Simulation summary

With DFT-r2SCAN, we obtain for the (010) orthorhombic GaAl₄AsSb₄ surface in Imm2, no. 44 (film thickness 10.7 Å) a specific surface energy of 0.7 J/m^2.